Compound & Symmetry & Case & Functional & Remark & Result \\
\hline
amorphous InZnO_x (In/Zn = 1/1) & - & O atom (bonded to 4 In; 2.46 Å from the defect) at an O vacancy with one H 3.4 Å away (charge -1; as H on metal; the missing O was bonded to 3 In and 1 Zn; the metals nearest to the vacant site are Zn at 1.6 Å, In at 1.9 Å, In at 1.9 Å, In at 2.8 Å and In at 3.4 Å) & r2SCAN & such values missed their lab check; a learned potential made the glass; it may ionize in a larger cell; metals trap two of the electrons, and in HSE06 such forms are almost never as stable as charge +1 & C_Q(¹⁷O) 2.42 MHz; quadrupolar asymmetry 0.53 \\
As1 Ga1 & - & pair made of a vacant As site and a Si atom occupying a Ga lattice site, charge +1, spin 1/2, about Cs symmetry, nucleus: Si with 3 As at 2.39 Å, part of the defect and with the most spin & HSE06 & this charge is never the stable one; the isotropic part lacks core polarization & ²⁹Si principal hyperfine coupling constant (smallest in magnitude) -500 MHz; ²⁹Si principal hyperfine coupling constant (intermediate in magnitude) -500 MHz; largest-magnitude principal component of A(²⁹Si) -632 MHz \\
β-Ga2O3 & C2/m & Mn on Ga's site, octahedral Ga site, charge +1, 3 unpaired electrons, no free-carrier scattering, 1e20 defects/cm³, averaged over directions & r2SCAN + T-matrix and Boltzmann transport & this method missed its lab check on dopants that give free carriers; the defect's scattering is probably a little low; leaves out scattering by the defect's spin or reorientation & lattice thermal conductivity κ$_L$ at 200 K 29.4 W/mK; lattice thermal conductivity κ$_L$ at 400 K 12.9 W/mK; lattice thermal conductivity κ$_L$ at 600 K 8.39 W/mK \\
reaction Al(acac)Cl2* → AlCl2* + acac* on Al/Cu-terminated η2-CuAl(001) (axes b < c < a) & - & acac: acetylacetonate & optB88-vdW//rev-vdW-DF2 & the same calculation in rev-vdW-DF2 missed its lab check; the saddle has no imaginary mode on a rigid slab; the barrier may be too low, as DFT didn't follow the whole path & activation energy (E$_a$) relative to the adsorbed reactant state 1.56 eV; E$_{TS}$ relative to the gas-phase reactant -1.04 eV \\
Sc transport along the (11-21)/[1-100] symmetric tilt grain boundary in hexagonal close-packed Ru & - & - & RPBE & the same calculation in r2SCAN missed its lab check & relative stability of substitutional Sc (energy above the lowest-energy Sc state there) 0.00 eV; energy of the Sc_Ru–v_Ru pair above the most favourable Sc configuration there 1.23 eV \\
O_i near the a-Al$_2$O$_3$/a-In$_3$GaZn$_2$O$_8$ interface & - & depth 2.8 Å in a-In$_3$GaZn$_2$O$_8$ from interface 1, coordination: 1 In + 1 O + 1 Zn (q = +2), 1 Al + 2 In + 1 Zn (q = -2) & HSE06 & one site in one model & net magnetic moment (spin only) in charge state +1 1 μ_B; closest-neighbor bond length of the O atom, to another O, charge state +1 1.300 Å; intrinsic atomic orbital (IAO) partial charge of O in charge state +1 -0.21 e; largest Hirshfeld atomic magnetic moment, on O, in charge state +1 0.54 μ_B \\
(101)-oriented α-cristobalite SiO$_2$ with a single-silanol surface concentration of 4.9 × 10¹⁴ cm⁻² & - & O atom (in CHFeO2; bonded to C and Fe; accepting an H bond from O; one of 2 alike) of the adsorbed product of the step O-Fe(C5H5)* + HCOOH → O-Fe(O2CH)* + CpH (earlier: FeCp2 binds at O-H and loses Cp as CpH), surface coverage 0.61 nm⁻² & PBEsol ΔSCF on r2SCAN+rVV10 geometries & its lab check passed, but had no case like this; the product may have lower forms; less sure, as electrons probably drifted into a level that the hole pulls down & E$_B$(O 1s) (adsorbate-free surface E$_{vac}$ = 0, calibrated to one experimental line) 538.11 eV; O 1s binding energy shift relative to the substrate peak 0.16 eV \\
C & Fd-3m & Be on C's site next to a vacancy of C, net spin 0 μB at charge 0 and 1 μB at charge -1 & r2SCAN & such energies were too low in their lab check & vertical emission energy for radiative electron capture at charge state 0 2.68 eV; vertical photoionization energy for electron emission from charge state -1 2.92 eV; vertical photoluminescence energy for hole capture at charge -1 1.44 eV; vertical photoionisation energy for hole release from charge state 0 1.67 eV \\
m-HfO$_2$ & - & pair made of a Ta atom occupying a Hf lattice site and a S atom occupying an O lattice site, charge -1, spin 1, on the O site with 3 Hf at a mean 2.08 Å, about C1 symmetry, nucleus: Ta with 6 O at 2.14 to 2.24 Å and 1 S at 2.33 Å, part of the defect and with the most spin & PBEsol on HSE06 geometries & transition-metal guests' couplings missed their lab check; much of the isotropic part may be the PAW potential's error; the PAW potential made test molecules' isotropic parts too large; the orbital term is left out, and may be large; the isotropic part lacks core polarization & Fermi contact term of the ¹⁸¹Ta hyperfine coupling -215 MHz \\
Ti-O bond cleavage in Ti(OH)$_3$-OTi(OH)$_3$ by (COOH)2(aq), with Ti(OH)$_3$-OTi(OH)$_3$ as a model cluster for TiO$_2$ & - & 3 additional explicit water molecules, 1 M etchant, pathway in which the metal first binds the incoming group & ωB97M-V/C-PCM//B3LYP-D4 & this method missed its lab check; includes the metal's uptake of water; the metal may hold too few waters; forms with a further bridge, which can be much lower, were left out & Gibbs free energy of association of the separated reactants into the reactant complex at 25 °C -17.4 kJ mol⁻¹; ΔG of TS1 for Ti-O bond formation at 25 °C with respect to the separate reactants 9.6 kJ mol⁻¹; Gibbs energy change at 25 °C from the separated reactants to the first intermediate (bond uncleaved, metal bearing a new group other than water) -45.2 kJ mol⁻¹; ΔG(separated reactants → Int2) at 25 °C, with the bond still intact and a new ligand other than water on the metal -85.2 kJ mol⁻¹; Gibbs energy ΔG of the Ti–O bond-breaking transition state TS3 at 25 °C referenced to infinitely separated reactants -28.3 kJ mol⁻¹; Gibbs free energy change from the separated reactants to the product complex at 25 °C -53.8 kJ mol⁻¹ \\
(110)-oriented Si slab with one Si-H bond per top atom, to which 3.2 HF per nm² is then added & - & recoil ejection of SiH2F from the surface, one run with SiH$_2$F recoiling as a unit at an initial 5.3 eV along the outward normal, bound to the surface by 1 Si–Si bond, its Si starting 0.95 Å below the uppermost atom, 1.25 nm² supercell at 0 K & r2SCAN molecular dynamics & - & maximum atomic displacement in the slab as the SiH$_2$F clears the surface 1.84 Å \\
the aqueous cleavage of the Si-O bond of SiF3-OZr(OH)3 (a cluster model of a silicate of Zr) by acid hydrolysis with H3O⁺ & - & 3 further explicit waters, etchant at 1 mol/L, associative path & ωB97M-V/SMD//B3LYP-D4 & this method missed its lab check; includes the metal's uptake of water; the metal may hold too few waters; forms with a further bridge, which can be much lower, were left out & Gibbs free energy change from the separated reactants to the product complex at 25 °C -38.4 kJ mol⁻¹ \\
Pd at the Σ9 (111)/(-1-15)[1-10] ATGB of fcc Cu & - & segregation site: most compressed Cu, boundary area per solute atom = 1.00 nm² & r2SCAN & this method missed its lab check & solute segregation energy, referenced to a substitutional site in bulk Cu (negative values favour segregation) 0.22 eV \\
gaseous Re(SiHCl2)Cl4 & - & - & r2SCAN-D4//ωB97X-D3(BJ) & the singlet is spin-contaminated, so the true gap may be twice this; strong spin-orbit coupling is left out & singlet–triplet gap (E$_S$ − E$_T$) 32.8 kJ mol⁻¹ \\
tetragonal P42/nmc phase of Hf$_{0.5}$Zr$_{0.5}$O$_2$ with 1.56% of the O sublattice left vacant without charge compensation & - & Hf$_{16}$Zr$_{16}$O$_{63}$ SQS supercell, one configuration, matched to the polar phase's (111) plane at -2% biaxial strain, own lowest-energy orientation & LDA & not checked against measurements; the tetragonal cell is distorted, and is tetragonal only on average & calculated E$_{gap}$ (counting any defect levels) 1.14 eV \\
tetragonal (P42/nmc) HfO2 with Ag on 6.25% of the cation sites and compensating vacancies on 4.69% of the O sites & - & stress-free, one quasi-random Hf30Ag2O61 cell & LDA & the same calculation in r2SCAN+rVV10 missed its lab check; the tetragonal cell is distorted, and is tetragonal only on average & energy referenced to the polar Pca21 structure -19.9 meV per formula unit \\
4H-SiC & P63mc & Si on C's site next to Si on C's site, 4H polytype, charge +1, spin 1/2, on the hexagonal site of C and the hexagonal site of C, about Cs symmetry, nucleus: Si with 3 C at 1.86 to 1.87 Å and 1 Si at 2.22 Å, 2.22 Å from the atom with the most spin, mean of 2 alike & PBEsol on HSE06 geometries & the isotropic part lacks core polarization & ²⁹Si isotropic hyperfine coupling constant -45.0 MHz; anisotropic ²⁹Si hyperfine constant b (A∥ = a + 2b) -14.3 MHz \\
amorphous In-Ga-Zn oxide (In:Ga:Zn = 1:2:1) & - & O atom (bonded to 2 In and 1 Ga; 3.45 Å from the defect) at an O vacancy with two H 2.2 and 4.7 Å away (charge +2; as one H on metal and a hydroxyl; the missing O was bonded to 2 In, 1 Ga and 1 Zn; the metals nearest to the vacant site are Zn at 2.0 Å, Ga at 2.1 Å, In at 2.5 Å, In at 2.9 Å and Ga at 3.2 Å) & HSE06 on r2SCAN geometries & such values missed their lab check; a learned potential made the glass & C_Q(¹⁷O) 5.15 MHz \\
adsorbate-free Mo(110) & - & gain peak (mostly the Si-H stretch of SiH bonded to four Mo) in the infrared difference spectrum (after less before, reacting groups only, field normal to the surface, 20 cm-1 line width) of the step SiH2* → SiH* + H* (earlier: SiH4 dissociates at its bond to H, then the fragment gives H to the face), lateral cell size 1.1 nm² & r2SCAN+rVV10 & not checked against measurements; the product may have lower forms & IR intensity gain per cell, expressed as a single line of equal peak height 34 km/mol \\
theta-Al$_2$O$_3$ & - & pair made of a Si atom occupying an Al lattice site and a Si atom occupying an Al lattice site, lowest-energy configuration for each charge state & HSE06 & the pair may not be bound; its two charges lie on unlike sites or axes; not checked against measurements & defect level E(+2/0) − E$_v$, hydrostatic strain with ΔV/V₀ = -1.5% 5.295 eV; defect level E(+2/0) − E$_v$, hydrostatic strain with ΔV/V₀ = +1.5% 5.275 eV; (+2/0) charge transition level above the VBM at -2% biaxial strain in the (001) plane 5.227 eV; (+2/0) charge transition level above the VBM at +2% biaxial strain in the (001) plane 5.343 eV; CTL (+2/0) referenced to the valence band edge at -1% strain, uniaxial loading along [100] 5.317 eV; CTL (+2/0) referenced to the valence band edge at +1% strain, uniaxial loading along [100] 5.253 eV \\
amorphous InGaZnO4 of low density (5.24 g/cm³) & - & O atom (bonded to 2 In and 1 Ga; to 3 In and 1 Ga without the defect; 3.14 Å from the defect) at an O vacancy with one H 3.1 Å away (charge -1; as H on metal; the missing O was bonded to 1 In, 2 Ga and 1 Zn; the metals nearest to the vacant site are Zn at 1.6 Å, In at 2.0 Å, Ga at 2.3 Å, In at 3.2 Å and Ga at 3.4 Å) & HSE06 on r2SCAN geometries & such values missed their lab check; a learned potential made the glass; it may ionize in a larger cell; metals trap two of the electrons, and in HSE06 such forms are almost never as stable as charge +1 & C_Q(¹⁷O) 4.57 MHz \\
a single Ta adatom on bare wurtzite ZnO(10-10) & - & including any reaction with the surface & r2SCAN+rVV10 & this method missed its lab check; may include a change of the surface itself; it reacts with the surface, and a lower structure may well be missing & E$_{bind}$ vs. free atom (> 0 if bound) 8.66 eV \\
tetragonal (P42/nmc) ZrO2 with Ti on 12.5% of the cation sites & - & clamped to the polar phase's (111) plane at +2% biaxial strain, in its own lowest orientation, one quasi-random Zr28Ti4O64 cell & HSE06 on r2SCAN+rVV10 geometries & not checked against measurements; the polar phase is strongly distorted; the tetragonal cell is distorted, and is tetragonal only on average & highest occupied level relative to that of the polar Pca2_1 film, aligned at the anions -0.04 eV; conduction band edge relative to that of the polar Pca21 film, with levels aligned at the anions 0.03 eV \\
cubic BN & - & pair made of a C atom occupying a N lattice site and a C atom occupying a B lattice site, charge +1, spin 1/2, about Cs symmetry, nucleus: C with 1 C at 1.50 Å and 3 B at 1.59 to 1.72 Å, part of the defect and with the most spin & DD-PBE0 on HSE06 geometries & - & isotropic ¹³C hyperfine coupling constant 14.8 MHz; anisotropic ¹³C HFC A$_{aniso}$ (A∥ = A$_{iso}$ + 2A_aniso) 36.9 MHz; net spin within the atom's Voronoi cell 0.307 electrons \\
a single Al adatom on Pt(111) under 1.5% of biaxial tension & - & - & transition-state theory on PBEsol & not checked against measurements & hop frequency per pathway in the easiest direction at 25 °C 2.2e+08 s⁻¹; hop frequency per pathway in the easiest direction at 100 °C 1.7e+09 s⁻¹; hop frequency per pathway in the easiest direction at 250 °C 1.6e+10 s⁻¹; hop frequency per pathway in the easiest direction at 400 °C 5.8e+10 s⁻¹ \\
MgAl2O4 spinel & Fd-3m & interstitial Fe, with the pure elements as reservoirs & HSE06 & a lower state may be missing; a hybrid suits this metal reservoir poorly; not checked against measurements & defect formation energy at the valence band maximum (q = -1) 14.84 eV \\
α-AlF$_3$(01-12) plus one AlF$_3$ unit & - & reaction Al* + CH3CN(g) → Al(CH3CN)* at the added Al atom (originally bonded to 5 F), lateral cell area of 1.92 nm² & rev-vdW-DF2//r2SCAN+rVV10 & not checked against measurements; a state may be metastable & ligand-uptake reaction energy -0.84 eV \\
bare Al(111) substrate & - & ordered monolayer of the phosphonic acid C8H19O3P (R-PO(OH)2 → RPO3* + H2, R = octyl) & r2SCAN+rVV10 on rev-vdW-DF2 geometries & this kind of calculation missed its lab check; at one density or more, the molecules pull a cation off the surface, and may etch it & grafting density giving the lowest per-molecule energy (of 3.63, 4.15 and 4.84) 4.84 molecules/nm² \\
Pd(111) + 7.6 O/nm² (adsorbed on the bare surface) & - & reaction 1/2 O2(g) → O(surface), lateral cell area of 0.79 nm² & rev-vdW-DF2//r2SCAN+rVV10 & r2SCAN+rVV10 missed its lab check; a rebuilt layer, which a real surface needn't reach; its electronic state is in doubt; r2SCAN+rVV10's magnetism here may be an artefact & coverage-averaged reaction energy, 0 → this coverage -1.07 eV; mean reaction energy between 5.1 nm⁻² and this coverage -0.62 eV \\
fluorinated bixbyite In2O3(111), with 10.1 F per nm² & - & etch step HBr(g) → Br (on 1 In) + H (on 1 O) (HBr splitting its H-Br bond, starting over In and O), 1.78 nm² cell & ωB97M-V//r2SCAN+rVV10 & not checked against measurements; the surface has many forms, and lower ones may exist & E(product) − E(separated reactants) -1.03 eV \\
a single Al adatom at a B step (with a triangular microfacet) of Hf(0001) & - & - & transition-state theory on r2SCAN+rVV10 with PBEsol's prefactor & this method missed its lab check on barriers; the slab's magnetism may be an artefact; the prefactor is assumed, and may be tenfold off & per-path rate constant for interlayer exchange down the step at 25 °C 1.3e+09 s⁻¹; per-path rate constant for interlayer exchange down the step at 100 °C 6.9e+09 s⁻¹; per-path rate constant for interlayer exchange down the step at 250 °C 4.6e+10 s⁻¹; per-path rate constant for interlayer exchange down the step at 400 °C 1.3e+11 s⁻¹ \\
clean (-111)-oriented monoclinic ZrO$_2$ surface & - & surface Zr atom (bonded to 6 O, and to O of the adsorbate; 0.8 Å below the adsorbate-free surface's top heavy atom) beside adsorbed atomic O, surface coverage 0.75 nm⁻² & r2SCAN on r2SCAN+rVV10 geometries & - & ground-state partial charge on Zr from Bader analysis 2.63 e; Bader charge on Zr in the core-hole state, including the charge of the hole 2.68 e \\